Q: What does r2SCAN give for a Zn atom (bonded to 4 O; 3.95 Å from the defect) at interstitial H (charge -1; as a hydroxyl; nearest metals Zn at 2.5 Å, Zn at 2.6 Å, Zn at 2.7 Å, In at 2.8 Å and Zn at 3.0 Å) in amorphous In-Zn oxide (In:Zn = 1:1) (remark: not checked against measurements; a learned potential made the glass; it may ionize in a larger cell; metals trap two of the electrons, and in HSE06 such forms are almost never as stable as charge +1; includes a lasting rearrangement of the glass; without the cell's charged background, about 0.2 eV higher per unit of positive charge; with the core hole its sign may differ)?
A: The initial-state Zn 1s binding-energy shift (relative to its element's mean in the defect-free film) is 0.24 eV and the initial-state Zn 1s binding-energy shift (relative to the same atom without the defect) is -0.03 eV.

Q: What does r2SCAN+rVV10 on rescaled r2SCAN geometries give for vacancy-trapped boron in Ti in P63/mmc (B coordinated by 12 Ti, vacancy formation energy included, B from B2H6 releasing H2) (remark: not checked against measurements)?
A: The solution energy (without zero-point energy) is 0.86 eV and the solution energy (with zero-point energy from r2SCAN) is 0.45 eV.

Task: estimate the r2SCAN result for the aluminum self-interstitial in Al3Zr4 in P6/mmm (remark: not checked against measurements).
Answer: effective formation energy (stoichiometric crystal at 300 °C) 4.30 eV

Q: What does B2GP-PLYP-D3(BJ)//ωB97X-D3(BJ) give for the reaction GeH3(NCO)(g) + e⁻ → GeH2(NCO)⁺(g) + H(g) + 2e⁻ (remark: not checked against measurements)?
A: The thermochemical threshold energy at 0 K is 11.21 eV.

Q: What does LC-ωPBE-D3(BJ)/SMD//B3LYP-D4 give for the cleavage of the Ti–O bond by aqueous OH⁻ in the Ti(OH)2F-OTi(OH)3 cluster model of TiO2 (with 3 extra water molecules treated explicitly, 1 mol L⁻¹ etchant, via hydrolysis) (remark: this method missed its lab check; the metal has fewer neighbors than in many solids, so may react far more easily than its film; the metal may hold too few waters; ωB97M-V's barriers on metals are below measured ones; forms with a further bridge, which can be much lower, were left out)?
A: The Gibbs energy barrier at 25 °C (largest rise from the reactants or any minimum reached first) is 41.9 kJ/mol and the log10 of the Eyring rate per bond in s⁻¹ (25 °C, 1 mol/L of etchant) is 5.4.

Task: estimate the r2SCAN+rVV10 result for P adatom on a freestanding 2H-MoS2 monolayer.
Answer: most stable charge with Fermi level in mid gap 0.00 e

Q: What does r2SCAN+rVV10 give for the etch step (*Si)2(*SiCl)SnCl + HCl(g) → (*Si)(*SiCl)SnCl2 + *SiH (HCl breaking the Sn-Si back bond; Sn in place of the reacting Si atom) on (100) silicon with a 2×1 dimer reconstruction and every dimer atom singly Cl-terminated (1.18 nm² slab model)?
A: The Sn-Cl distance at the transition state (a bond that the reaction forms) is 2.66 Å, the Si-H distance at the transition state (a bond that the reaction forms) is 1.77 Å, the Cl-H distance at the transition state (a bond that the reaction breaks) is 1.56 Å, the Sn-Si distance at the transition state (a bond that the reaction breaks) is 2.93 Å and the lower bound on the transition state's imaginary frequency is 711 cm-1.

Task: estimate the r2SCAN result for w-GaN with 50% Sc on the cation sublattice, ordered as complete columns parallel to c (stress: 0, cell: Ga24Sc24N48, polarization switching: homogeneous, path: via layered hexagonal).
Answer: spontaneous polarization (half the charge switched along c) 104.3 μC/cm²

Q: What does r2SCAN give for tantalum at the coincidence-lattice interface between Mo(110) and the Si-terminated (111) face of cubic 3C-SiC (solute replacing the most open Mo atom, one per 0.84 nm², 6:5 surface-cell coincidence, 19.5° rotation, strain on SiC 2.3% and 0.2%) (remark: not checked against measurements; an idealized interface, with no sites tried inside the SiC)?
A: The segregation energy from a substitutional site in bulk Mo (negative if bound) is 0.03 eV.

Q: What does detailed balance with unit sticking on optB88-vdW//rev-vdW-DF2 give for Rh(CH2CHCH2)3 adsorbed on RhSi(011) (MnP type, b < a < c setting) with Si termination (remark: the same calculation in rev-vdW-DF2 missed its lab check on binding energies)?
A: The log10 of the desorption rate constant in s⁻¹ (200 °C) is 3.2, the log10 of the desorption rate constant in s⁻¹ (300 °C) is 5.8 and the log10 of the desorption rate constant in s⁻¹ (400 °C) is 7.6.

Task: estimate the HSE06 on r2SCAN geometries result for an O atom (bonded to 4 In; 3.51 Å from the defect) at interstitial H (charge +1; as a hydroxyl; nearest metals Zn at 2.4 Å, Zn at 2.5 Å, In at 2.6 Å, In at 2.7 Å and In at 2.9 Å) in amorphous In-Zn mixed oxide with a molar In-to-Zn ratio of 2:1 (remark: such values missed their lab check; a learned potential made the glass).
Answer: quadrupole coupling C_Q of ¹⁷O -2.32 MHz

Task: estimate the RPBE//rev-vdW-DF2 result for the reaction W(Cp)* → W* + (Cp)* on W(110) (remark: this method puts whole depositions too far uphill).
Answer: reaction energy (each species adsorbed separately) 0.57 eV